Simulation summary

Compound; Space group; Case; Method; Remark; Result
Si; Fd-3m; cleavage through a sheet of P on Si sites in the (111) plane, 1.95 P per nm² or 1 per 4 primitive cells of the plane, neutral cell, cut between atomic planes 2.36 Å apart; r²SCAN; on a k-mesh that may miss the band edges; "calculated E_g with the two halves rigidly pulled apart by 0.25 Å 0.00 eV; calculated E_g with the two halves rigidly pulled apart by 0.45 Å 0.00 eV; calculated E_g with the two halves rigidly pulled apart by 0.65 Å 0.00 eV; calculated E_g with the two halves rigidly pulled apart by 0.9 Å 0.00 eV; calculated E_g with the two halves rigidly pulled apart by 1.4 Å 0.14 eV; calculated E_g with the two halves rigidly pulled apart by 2.2 Å 0.38 eV"
AlN; P63mc; B4 structure, stretched in the [0001] direction, other stresses relaxed to a constant 2 GPa hydrostatic tension, stress and strain as increments from the hydrostatic state; HSE06 on r²SCAN geometries; on a coarse k-mesh that may miss the band edges; band gap at the r2SCAN maximum stress 3.78 eV